Computed values

- CaRuGa2 (R-3m, No. 166): PBEsol formation enthalpy -0.34 eV atom⁻¹
- InGa4AlP6 (Pmm2, No. 25), silicon incorporated on the gallium sublattice (Si_Ga) (site 2 of 4), 1 in every 8 substituted: AM05 calculated largest energy gap near the Fermi level 1.075 eV, calculated HOMO-LUMO energy gap ΔEHL 0.000 eV
- Fe5Al8 (I-43m, No. 217), gold incorporated on the iron sublattice (Au_Fe) (12-fold site), 1 in every 10 substituted: HSE06 (remark: doubtful: it includes the strain energy of another functional's geometry) ΔE_sub 0.19 eV
- CsGaSe2 (C2/c, No. 15), (100) surface, 10.5 Å thick film: vdW-DF3-opt2 (remark: doubtful: it includes the strain energy of another functional's geometry) surface formation energy 0.27 J m-2
- Se2Cl (C2/m, No. 12), antimony incorporated on the selenium sublattice (Sb_Se) (3-fold site), 1 in every 24 substituted: LDA (remark: doubtful: it includes the strain energy of another functional's geometry) ΔE_sub -0.11 eV
- MgScIrNi (F-43m, No. 216), (110) surface, 4.4 Å thick film: r2SCAN electron work function 3.60 eV
- Rb4Hg2O (C2/m, No. 12), (010) surface, 6.3 Å thick film: HSE06 (remark: doubtful: it includes the strain energy of another functional's geometry) surface formation energy 0.16 J m-2
- Ca3Ru4Ge4 (I-43m, No. 217), gallium incorporated on the germanium sublattice (Ga_Ge), 1 in every 12 substituted: PET-OMat-S (machine-learned potential) ΔE_sub 0.59 eV